Simulation summary

Q: What does rev-vdW-DF2 give for the reaction AlH3* + CuI* → AlH3I* + Cu* on Al/Cu-terminated η2-CuAl(001) (axes b < c < a)?
A: The Cu-I distance in the transition state (breaking bond) is 3.77 Å, the Al-I distance in the transition state (forming bond) is 3.95 Å, the magnitude of the transition state's imaginary frequency (rigid slab) is 24 cm-1, the net Bader charge on the adsorbate in the transition state is -1.73 e and the zero-point correction to the forward barrier is -0.01 eV.